Simulation summary

Within HSE06 ΔSCF on r2SCAN+rVV10 geometries, a C atom (bonded to 2 H and 2 C; one of 2 alike) of gaseous (di-sec-butylamino)silane (SiH3(NsBu2)) (isolated molecule) is found to have a core-level C 1s binding energy (from the vacuum level, calibrated to one measured line) of 290.28 eV and a core-level C 1s binding-energy shift (relative to C bonded to 4 H in gaseous CH4) of -0.56 eV.
Within RPBE//rev-vdW-DF2, MoO2Cl2* dissociation into MoOCl2* and O* on the Si-terminated (112) surface of tetragonal MoSi2 with 8.1 preadsorbed Cl atoms per nm² (1.24 nm² cell) (remark: the surface itself rearranges; the layer rearranges into a higher form than its reference, and a lower one may exist; it may split as it lands; the layer has a lower arrangement that the search missed; may include a further rebuilding of the surface; the reactant is unbound in this method, so this means little) is found to have an activation barrier from the adsorbed reactant of 0.40 eV.
the Ge–H oxidation reaction between the germanium model cluster GeH(GeH3)(OH)-H and H2O2 in water (3 further explicit waters, etchant at 1 mol/L, one-step oxidation) was studied in ωB97M-V/SMD//B3LYP-D4 (remark: this method missed its lab check; B3LYP-D4 and ωB97M-V disagree, so the saddle may be misplaced; probably too high, as this functional overestimates saddles with a long O-O bond; ωB97M-V's barriers for Ge and SiGe are far above those from measured etch rates), where its gas-phase electronic part of the Gibbs energy barrier at 25 °C equals 67.4 kJ/mol, its continuum solvation part of the Gibbs energy barrier at 25 °C equals 45.1 kJ/mol, its zero-point part of the Gibbs energy barrier at 25 °C equals -3.8 kJ/mol, its thermal enthalpy part of the Gibbs energy barrier at 25 °C equals -0.4 kJ/mol and its entropic (-TΔS) part of the Gibbs energy barrier at 25 °C equals 51.4 kJ/mol.
Within r2SCAN on HSE06 geometries, a substitutional Mn impurity at the In site in cubic In2O3 (charge +1, spin 3/2, on the In site with 6 O at a mean 2.18 Å, about S6 symmetry, nucleus: In with 6 O at 2.12 to 2.28 Å, 3.31 Å from the atom with the most spin, mean of 6 alike) is found to have a quadrupole coupling eQVzz/h of ¹¹⁵In of 146 MHz and a net spin on the atom (in its Voronoi cell) of 0.006 electrons.
the cleavage of adsorbed SiFI2 into adsorbed SiFI and one I adatom on the Si-terminated (021) face of TiSi2 in the C49 structure (lattice constants ordered a < c < b) was studied in optB88-vdW//rev-vdW-DF2 (remark: not checked against measurements), where its reaction energy (each species adsorbed separately) equals -0.77 eV.
Within LC-ωPBE-D3(BJ)/SMD//B3LYP-D4 with no outer waters and a literature proton hydration energy, [In(HSO4)(H2O)5]²⁺(aq) ⇌ [In(SO4)(H2O)5]⁺(aq) + H⁺(aq) (ligand, in any protonation state: sulfate) (remark: the same calculation in ωB97M-V/SMD missed its lab check; the method's mean absolute error on like measurements is 4.1 log units) is found to have a pKa at 25 °C of -6.9.
the gas-phase oxidative addition Rh(C2H4)Cp + CH3OH → RhH(C2H4)(CH3O)Cp was studied in transition-state theory with Eckart tunneling on ωB97M-V//ωB97X-D3(BJ) (remark: this method missed its lab check on rates; may be far slower at low pressure), where its log10 of the rate constant in cm³ molecule⁻¹ s⁻¹ (100 °C, high-pressure limit) equals -18.5, its log10 of the rate constant in cm³ molecule⁻¹ s⁻¹ (200 °C, high-pressure limit) equals -17.8, its log10 of the rate constant in cm³ molecule⁻¹ s⁻¹ (300 °C, high-pressure limit) equals -17.2 and its log10 of the rate constant in cm³ molecule⁻¹ s⁻¹ (400 °C, high-pressure limit) equals -16.8.
A substitutional Al impurity at the Hf site in ordered Hf0.5Zr0.5O2 (Pc) (an ordered alloy, in its lowest form at each charge) was studied in HSE06 hybrid DFT (remark: it may have changed its form; not checked against measurements), where its change in formation energy at -2% biaxial strain in the (001) plane (charge -1, Fermi level at the valence band top) equals -181 meV.
Within r2SCAN + harmonic transition-state theory, a regular In-O bond near the interface of amorphous SiO2 on amorphous InGaZnO4 (model 2) (0.4 Å into the amorphous SiO2 from interface 1, total charge 0, reaction: In-O + NH3 → In-NH2 + H-O) (remark: one path at one site in one model; the bonds that change differ from those named; may include a change elsewhere in the stack; only H's modes are counted, with one too many at the saddle; no tunnelling; not checked against measurements) is found to have a kinetic isotope effect on the forward rate, hydrogen over deuterium (at 125 °C) of 1.2, a kinetic isotope effect on the forward rate, hydrogen over deuterium (at 400 °C) of 1.1, a kinetic isotope effect on the reverse rate, hydrogen over deuterium (at 125 °C) of 1.0 and a kinetic isotope effect on the reverse rate, hydrogen over deuterium (at 400 °C) of 1.0.
Within RPBE//r2SCAN+rVV10, the reaction 1/2 N2(g) → N(surface) on N-covered Mo(110) at a coverage of 4.8 N atoms/nm², starting from the clean surface (0.84 nm² cell) (remark: r2SCAN+rVV10 missed its lab check) is found to have a mean reaction energy (from zero up to this coverage) of -1.42 eV and a mean reaction energy (from 3.6 per nm² up to this coverage) of -1.25 eV.
Within optB88-vdW//rev-vdW-DF2, the elementary step AlH(CH3)I* → AlH(CH3)* + I* on the Al-terminated (110) surface of γ-TiAl (remark: the same calculation in rev-vdW-DF2 missed its lab check) is found to have an activation barrier from the adsorbed reactant of 0.06 eV and an energy of the transition state relative to the gas-phase reactant of -1.82 eV.
A Ga atom (bonded to 4 O; 3.42 Å from the defect) at an O vacancy holding one H (charge +1; as H on metal; the missing O was bonded to 2 In and 1 Ga; nearest metals Ga at 1.5 Å, In at 2.2 Å, In at 2.7 Å, Ga at 3.5 Å and Ga at 3.6 Å) in amorphous InGaZnO4 (cooled at 270 K/ps) was studied in HSE06 on r2SCAN geometries (remark: such values missed their lab check; a learned potential made the glass), where its quadrupole coupling C_Q of ⁷¹Ga equals 11.8 MHz.